alpha-quartz silica [P3_221], zirconium-lithium pair (Zr_Si–Li_i), charge 0, spin 1/2, about C2 symmetry, nucleus: O with 1 Si at 1.59 Å and 1 Zr at 1.95 Å, 1.95 Å from the atom with the most spin, mean of 2 alike
functional: DFT-HSE06
net p spin on the atom (in its PAW sphere): -0.004 electrons

HZO [Pc], manganese-on-hafnium substitution (MnHf), polar orthorhombic phase, Hf and Zr in alternate (001) planes, charge -2, spin 5/2, about C1 symmetry, nucleus: O with 1 Hf at 2.08 Å, 2 Zr at 2.11 to 2.20 Å and 1 Mn at 2.34 Å, 2.34 Å from the atom with the most spin
functional: DFT-HSE06
net p spin on the atom (in its PAW sphere): 0.018 electrons

HfSiO4 [I41/amd], Y on Hf's site, charge 0, spin 1/2, about C1 symmetry, nucleus: O with 1 Si at 1.60 Å, 1 Hf at 2.14 Å and 1 Y at 2.36 Å, 2.45 Å from the atom with the most spin
functional: DFT-HSE06
remark: the defect's images may have set the spin's place
net p spin on the atom (in its PAW sphere): 0.066 electrons

wurtzite gallium nitride, iron-nitrogen pair (Fe_Ga–N_i), charge -1, spin 3/2, about Cs symmetry, nucleus: N with 1 N at 1.39 Å, 2 Ga at 1.86 to 2.03 Å and 1 Fe at 1.91 Å, part of the defect, 1.91 Å from the atom with the most spin, mean of 2 alike
functional: DFT-HSE06
net p spin on the atom (in its PAW sphere): -0.106 electrons

m-zirconia, gallium-titanium pair (GaZr–TiZr), charge 0, spin 1/2, about C1 symmetry, nucleus: O with 1 Ga at 1.99 Å and 3 Zr at 2.22 to 2.40 Å, 2.59 Å from the atom with the most spin
functional: DFT-HSE06
remark: a lower, rearranged state exists
net p spin on the atom (in its PAW sphere): 0.046 electrons

wurtzite AlN [P63mc], Zn on Al's site next to a vacancy of N, charge -1, spin 1/2, about Cs symmetry, nucleus: N with 4 Al at 1.88 to 1.90 Å, 3.72 Å from the atom with the most spin, mean of 2 alike
functional: DFT-HSE06
net p spin on the atom (in its PAW sphere): 0.015 electrons

monoclinic hafnium oxide, strontium-vacancy pair (SrHf–VO), charge -1, spin 1/2, on the O site with 3 Hf at a mean 2.08 Å, about C1 symmetry, nucleus: O with 4 Hf at 2.15 to 2.29 Å, 2.15 Å from the atom with the most spin
functional: DFT-HSE06
net p spin on the atom (in its PAW sphere): 0.010 electrons

corundum (alumina), zirconium-hydrogen pair (Zr_Al–H_i), charge -1, spin 1/2, about C1 symmetry, nucleus: O with 4 Al at 1.85 to 1.99 Å, 3.21 Å from the atom with the most spin
functional: DFT-HSE06
net p spin on the atom (in its PAW sphere): 0.003 electrons

anatase (titanium dioxide), magnesium-hydrogen pair (Mg_Ti–H_i), charge 0, spin 1/2, about Cs symmetry, nucleus: O with 3 Ti at 1.91 to 2.00 Å, 2.7 Å from the atom with the most spin, mean of 2 alike
functional: DFT-HSE06
remark: this charge is never the stable one
net p spin on the atom (in its PAW sphere): 0.032 electrons

bixbyite indium oxide, titanium-oxygen pair (Ti_In–O_i), charge +2, spin 1/2, on the In site with 6 O at a mean 2.19 Å, about C1 symmetry, nucleus: O with 1 O at 1.31 Å, 1 Ti at 2.09 Å and 1 In at 2.29 Å, 1.31 Å from the atom with the most spin
functional: DFT-HSE06
net p spin on the atom (in its PAW sphere): 0.345 electrons

tetragonal germanium dioxide, mercury-on-germanium substitution (HgGe), charge +1, spin 1/2, about D2h symmetry, nucleus: O with 3 Ge at 1.86 to 1.89 Å, 4.38 Å from the atom with the most spin, mean of 2 alike
functional: DFT-HSE06
net p spin on the atom (in its PAW sphere): 0.035 electrons

beta-gallium oxide, calcium-vacancy pair (CaGa–VO), charge +2, spin 1/2, on the Ga site with 4 O at a mean 1.84 Å and the O site with 3 Ga at a mean 1.91 Å, about C1 symmetry, nucleus: O with 3 Ga at 1.85 to 1.99 Å, 2.58 Å from the atom with the most spin
functional: DFT-HSE06
net p spin on the atom (in its PAW sphere): 0.102 electrons